DFT results

We ran LAK on a neutral Ga vacancy (10-fold site) in CuGa5 (space group I4/mcm) (24-atom cell, Cu-rich) (remark: doubtful: it includes the strain energy of another functional's geometry) and found that its formation energy is -0.4 eV.
When La2YNi (space group Pnma) is calculated with HSE06, the calculated band gap is 0.0 eV.
When the (010) surface of ScIn2GaN4 (space group C2/m) (8.0 Å film) is calculated with PBEsol, the calculated band gap is 0.0 eV.
When SnTiPb2O6 (space group #107) is calculated with PBEsol, the mean electron effective mass is 0.32 electron masses.
We ran r²SCAN on Sn2Mg8Se5STe4 (space group #6) and found that its hole mass (harmonic mean over directions) is 0.620 m_e, its median energy of the optical transitions is 4.280 eV and its energy of mixing from Mg4SnS3Te2 and Mg4SnSe3Te2 in the R3m structure is 1.311 meV/atom.
When a zinc atom occupying a nickel lattice site (next to 3 Ni, 6 Ru and 5 Si) in NiRuSi (space group #156) (site fraction 1/12) is calculated with r2SCAN+rVV10, the density of states within about 0.4 eV of the Fermi level is 0.559 states/eV per atom.
We ran HSE03 on a (11-20) slab of Rh4Zr3Mg (space group #166) (11.4 Å thick layer) and found that its calculated band gap is 0.0 eV.
When a neutral In vacancy (site 2 of 2) in VIn2AlO6 (space group R3) (40-atom cell, from the pure elements) is calculated with r2SCAN+rVV10 (remark: doubtful: it includes the strain energy of another functional's geometry), the formation energy is 2.2 eV.